{"formula": "WCrCo2", "sg": "P4/mmm, No. 123", "xc": "r²SCAN", "EFG tensor eigenvalue Vzz for W [×10²¹ V/m²]": -2.72, "W-site field-gradient asymmetry parameter": 0.00, "EFG tensor eigenvalue Vzz for Cr [×10²¹ V/m²]": 0.64, "Cr-site field-gradient asymmetry parameter": 0.00, "magnitude of e²qQ/h at the Cr site [MHz]": 2.30, "highest Cr NQR frequency [MHz]": 1.15}
{"formula": "KPtTeO6", "sg": "P312, No. 149", "xc": "r²SCAN", "EFG tensor eigenvalue Vzz for K [×10²¹ V/m²]": -2.48, "K-site field-gradient asymmetry parameter": 0.14, "magnitude of e²qQ/h at the K site [MHz]": 3.62, "highest K NQR frequency [MHz]": 1.81, "EFG tensor eigenvalue Vzz for Te [×10²¹ V/m²]": 10.9, "Te-site field-gradient asymmetry parameter": 0.23}
{"formula": "Y2PdN2", "sg": "I4/mmm, No. 139", "xc": "r²SCAN", "EFG tensor eigenvalue Vzz for Y [×10²¹ V/m²]": 8.48, "Y-site field-gradient asymmetry parameter": 0.00, "EFG tensor eigenvalue Vzz for N [×10²¹ V/m²]": 3.57, "N-site field-gradient asymmetry parameter": 0.00, "magnitude of e²qQ/h at the N site [MHz]": 1.77, "highest N NQR frequency [MHz]": 1.32}
{"formula": "C7H7IN2O", "sg": "C2/c", "xc": "r2SCAN+rVV10", "EFG tensor eigenvalue Vzz for O [×10²¹ V/m²]": -14.3, "O-site field-gradient asymmetry parameter": 0.41, "magnitude of e²qQ/h at the O site [MHz]": 8.87, "highest O NQR frequency [MHz]": 2.58, "EFG tensor eigenvalue Vzz for I [×10²¹ V/m²]": 106, "I-site field-gradient asymmetry parameter": 0.05}
{"formula": "La2Ru2Si2B", "sg": "C2/m, No. 12", "xc": "r²SCAN", "EFG tensor eigenvalue Vzz for La [×10²¹ V/m²]": -3.25, "La-site field-gradient asymmetry parameter": 0.39, "magnitude of e²qQ/h at the La site [MHz]": 16.2, "highest La NQR frequency [MHz]": 3.41, "EFG tensor eigenvalue Vzz for Ru [×10²¹ V/m²]": 2.22, "Ru-site field-gradient asymmetry parameter": 0.75}
{"formula": "Ba3Mn2MoO9", "sg": "P-3m1, No. 164", "xc": "r2SCAN+U", "EFG tensor eigenvalue Vzz for Mn [×10²¹ V/m²]": -0.29, "Mn-site field-gradient asymmetry parameter": 0.00, "magnitude of e²qQ/h at the Mn site [MHz]": 2.32, "highest Mn NQR frequency [MHz]": 0.696, "EFG tensor eigenvalue Vzz for Mo [×10²¹ V/m²]": 0.25, "Mo-site field-gradient asymmetry parameter": 0.00}
{"formula": "SrMgAg4Zn2", "sg": "R-3m, No. 166", "xc": "r²SCAN", "EFG tensor eigenvalue Vzz for Sr [×10²¹ V/m²]": -2.64, "Sr-site field-gradient asymmetry parameter": 0.00, "magnitude of e²qQ/h at the Sr site [MHz]": 19.5, "highest Sr NQR frequency [MHz]": 3.25, "EFG tensor eigenvalue Vzz for Mg [×10²¹ V/m²]": 0.01, "EFG tensor eigenvalue Vzz for Zn [×10²¹ V/m²]": 3.87}
{"formula": "Hf4C2SbP", "sg": "P-6m2", "xc": "r²SCAN", "EFG tensor eigenvalue Vzz for C [×10²¹ V/m²]": 0.17, "C-site field-gradient asymmetry parameter": 0.00, "EFG tensor eigenvalue Vzz for Sb [×10²¹ V/m²]": -19.6, "Sb-site field-gradient asymmetry parameter": 0.00, "magnitude of e²qQ/h at the Sb site [MHz]": 258, "highest Sb NQR frequency [MHz]": 77.4}
{"formula": "Pd5CuP", "sg": "P4/mmm, No. 123", "xc": "r²SCAN", "EFG tensor eigenvalue Vzz for Cu [×10²¹ V/m²]": 0.73, "Cu-site field-gradient asymmetry parameter": 0.00, "magnitude of e²qQ/h at the Cu site [MHz]": 3.88, "highest Cu NQR frequency [MHz]": 1.94, "EFG tensor eigenvalue Vzz for P [×10²¹ V/m²]": 0.65, "P-site field-gradient asymmetry parameter": 0.00}
{"formula": "BaMg4Cu", "sg": "Pmma, No. 51", "xc": "r²SCAN", "EFG tensor eigenvalue Vzz for Ba [×10²¹ V/m²]": -3.67, "Ba-site field-gradient asymmetry parameter": 0.25, "magnitude of e²qQ/h at the Ba site [MHz]": 21.0, "highest Ba NQR frequency [MHz]": 10.6, "EFG tensor eigenvalue Vzz for Cu [×10²¹ V/m²]": -1.10, "Cu-site field-gradient asymmetry parameter": 0.82}
{"formula": "AgCrZrS4", "sg": "Imma, No. 74", "xc": "r²SCAN", "EFG tensor eigenvalue Vzz for Ag [×10²¹ V/m²]": -4.43, "Ag-site field-gradient asymmetry parameter": 0.69, "EFG tensor eigenvalue Vzz for Cr [×10²¹ V/m²]": -1.09, "Cr-site field-gradient asymmetry parameter": 0.41, "magnitude of e²qQ/h at the Cr site [MHz]": 3.97, "highest Cr NQR frequency [MHz]": 2.04}
{"formula": "KNa4CuO2S", "sg": "P4/mmm, No. 123", "xc": "r²SCAN", "EFG tensor eigenvalue Vzz for K [×10²¹ V/m²]": -2.60, "K-site field-gradient asymmetry parameter": 0.00, "magnitude of e²qQ/h at the K site [MHz]": 3.80, "highest K NQR frequency [MHz]": 1.90, "EFG tensor eigenvalue Vzz for Na [×10²¹ V/m²]": -2.91, "Na-site field-gradient asymmetry parameter": 0.11}